{"compound": "SrMg6Au4", "space_group": "P-6m2", "system": "V_Mg^0 (11-fold site), 33 atoms per supercell, pure elements as reference", "method": "HSE", "remark": "doubtful: it includes the strain energy of another functional's geometry", "E_form [eV]": 1.46}
{"compound": "Sn7Ge2Si5", "space_group": "Imm2", "system": "Al_Sn (site 6 of 7), site fraction 1/14", "method": "HISS", "DOS near EF (about ±0.4 eV) [states/eV per atom]": 0.099}
{"compound": "Hf2NbGa", "system": "(110) surface slab, with a thickness of about 7 Å", "method": "v2-sregTM", "DOS near EF (about ±0.2 eV) [states/eV per atom]": 1.054}
{"compound": "Sn2TeSe6", "space_group": "C2/m", "system": "sheet, 1 layer", "method": "HSE06+D3", "energy of cleavage [J/m2]": 0.21}